Calculated properties

| compound | symmetry | system | theory | formation energy per atom [eV per atom] | expt. |
|---|---|---|---|---|---|
| Cs2CoMn2S4 | C222 | - | r2SCAN | -1.16 | - |
| MgTi2Si2 | P4/mbm, #127 | - | r2SCAN | -0.50 | - |
| CsTl2F3 | P31, #144 | - | r2SCAN | -2.19 | - |
| RbKMnBr5 | Pmmm | - | r²SCAN+U | -1.45 | - |
| RbPtAs | P21/c, #14 | NM calculation | r2SCAN | -0.63 | - |
| K3Cu3AlF12 | R-3m, #166 | - | r2SCAN | -2.67 | - |
| Tb4Nb2O11 | P2 | - | PBE | -3.17 | - |
| Rb3InHfO5 | C2/m, #12 | - | r2SCAN | -2.20 | - |
| L12 ThIn3 | - | - | r2SCAN | -0.46 | - |
| CaMg2N2 | P-3m1, #164 | - | PBE | -0.78 | - |
| YCo3B2 | P6/mmm, #191 | - | r2SCAN | -0.40 | - |
| Ta3Mn3B2C | P-62m | - | PBE | -0.51 | - |
| ErPaO4 | P4/mmm | - | r2SCAN | -4.05 | - |
| Na2TiTaO5F | Pc, #7 | - | r2SCAN | -3.02 | - |
| MgP4 | P21/c | - | r2SCAN | -0.40 | - |
| zincblende GaAs | F-43m, #216 | - | r²SCAN+rVV10 | -0.44 | formation enthalpy = -71 kJ/mol, or -0.37 eV/atom |
| BaSrZr2O6 | P4/mmm, #123 | - | r2SCAN | -3.57 | - |
| LiCuMn3Se4 | Pccm, #49 | - | r2SCAN | -0.85 | - |
| LiNi2FeO4 | P2/m | - | r²SCAN+U | -1.56 | - |
| Fe3Co8Ga | Immm, #71 | - | PBE | -0.04 | - |
| Fe2AlSi2 | Pcca, #54 | - | r2SCAN | -0.15 | - |
| InI2 | P-3m1, #164 | - | r²SCAN+rVV10 | -0.48 | - |
| Mg2PtSi | P63/mmc, #194 | - | r²SCAN+rVV10 | -0.65 | - |
| Sr3WN4 | P-421c, #114 | - | PBE | -0.84 | - |
| (H3O)YF4 | Cc | - | PBE | -2.52 | - |
| ThCr2Si2-type LuIr2Si2 | - | - | PBE | -1.02 | - |
| Cd2MnO4 | I41/amd, #141 | - | r²SCAN+U | -1.34 | - |
| CsK2TaS4 | Cmc21 | - | r2SCAN | -1.48 | - |
| Ti3Ru2RhAs3 | Amm2, #38 | - | r2SCAN | -0.82 | - |
| UNb2B4 | Immm, #71 | NM calculation | r2SCAN | -0.60 | - |
| YRhSi | I41md | - | r2SCAN | -1.04 | - |
| RbGe3AsS5 | Cc, #9 | - | r²SCAN+rVV10 | -0.56 | - |